First-principles data

CuLuS2 (P3m1, No. 156) by HSE06+D3 => ΔEf -1.6 eV/atom
SnCuDy (P6_3mc, No. 186) by DFT-r2SCAN (remark: 4f moments left out) => magnetization M 0.0 μB/atom
ScAlCO (P63mc), temperature: 100 by Boltzmann equation in r2SCAN => direction-averaged lattice contribution to the thermal conductivity at 100 K from Boltzmann transport theory at the r2SCAN level 177.62 W/m-K, minimum over directions of the lattice thermal conductivity κl at 100 K from r2SCAN Boltzmann transport 169.65 W/m-K, r2SCAN Boltzmann-transport lattice thermal conductivity anisotropy (highest/lowest direction) at 100 K 1.07, ⟨Γ/ω⟩ (phonon BTE, r2SCAN, 100 K) 0.12 %, relative coherence contribution to the lattice thermal conductivity at 100 K (BTE, r2SCAN) 0.01 %
Ta2FeBa3O9 (P-3m1, No. 164) by r2SCAN+U => mean atomic volume 14 Å^3/atom
B2 GaRu (Pm-3m, No. 221) by DFT-r2SCAN => mass density 10.52 g/cm³, E_compound − E_competing phases 5 meV per atom, cohesive energy of the solid 4.89 eV/atom, density of states at the Fermi level 0.88 per eV per atom
ZnCdCa2S4 (I-42m, No. 121) by DFT-HSE06 => computed bandgap 3.1 eV
Ta2V2AuC3 (P63/mmc) by DFT-r2SCAN => chroma 4, lightness index L* 79, CIE a* 3, CIE 1976 colour parameter b* 2, minimum plasma energy over polarizations 1.78 eV, middle principal plasma frequency normalised by the highest 0.74
InMgBr3 (Pnma, No. 62) by DD-RSH-CAM with spin-orbit coupling => computed bandgap 3.0 eV
ScAuS2 (R-3m, No. 166) by DFT-HSE06 => computed bandgap 2.2 eV
ZrSnO3 (R-3) by r2SCAN+U+rVV10 => mean atomic volume 17 Å^3/atom
A-site-ordered perovskite Ru4Cu3SrO12, u: 12.0, double counting: fixed, kelvin: 600 by r2SCAN+DMFT at 600 K with U = 12 eV and a fixed double counting => magnetic-ion share of the DMFT DOS at the gap edge where that share is smaller (0 if gapless or if a wide band sets the gap) 0.00 %
Lu5Co2B6 (R-3m) by r2SCAN, for the best-conducting or the mean polarisation (remark: above a zero of ε1 at 0.47 eV that is too damped to count) => lowest plasmon excitation energy (polarization-averaged or polarized along the best-conducting direction) 17.76 eV
In2Te2S (Imm2, No. 44) by DFT-HSE06 => largest eigenvalue of the κl tensor at 300 K (HSE06 + BTE) 5.76 W/m-K
columbite iron(II) niobate by r2SCAN+U => mass density 5.39 g/cm³, E_compound − E_competing phases -56 meV per atom
Cd2MgO3 (01-12) (P-3m1, No. 164) by DFT-r2SCAN => valence band maximum below the vacuum level 5.0 eV
Ni5GeO10B2 (Pmc2_1, No. 26) by r2SCAN+U => mean atomic volume 9 Å^3/atom
Tl6Si2O7 (P-3) by DFT-r2SCAN => magnetization M 0.0 μB/atom
Ag2CdSiTe2Se2 (C2), (100) surface by r2SCAN+rVV10 (remark: may be polar) => surface energy 0.8 J/m²
BiSc3S6 (P21/m), temperature: 900, bands: hse06, doping: 19 by Boltzmann transport with scattering in proportion to the density of states (r2SCAN's bands fitted to HSE06's, without spin-orbit coupling) => Seebeck coefficient at 900 K and an electron concentration of 10¹⁹ cm⁻³ (scattering rate proportional to the DOS) -416 μV K⁻¹, thermoelectric power for 10¹⁹ holes/cm³ at 900 K in the DOS scattering model 404 μV K⁻¹
Ti4ScS8 (R-3m, No. 166) by DFT-r2SCAN => ΔEf -1.7 eV/atom
β-K2SO4-type barium orthosilicate by DFT-r2SCAN => low-frequency dielectric constant 16
RhLa2 (Pnma, No. 62) by DFT-r2SCAN => computed bandgap 0.0 eV
SnAg7 (P-6m2, No. 187), wavelength: 633, thickness: 10 by DFT-PBEsol => mean absorption cross section per unit volume of a small sphere in water at wavelengths from 400 to 700 nm 22.4 μm² per μm³, mean absorption cross section per unit volume of a small sphere in water at wavelengths from 700 to 1350 nm 2.1 μm² per μm³, average interband ε2 from 800 to 2500 nm 57.9
Hf3N4 (Fd-3m), (100) surface by DFT-r2SCAN => valence band maximum below the vacuum level 4.7 eV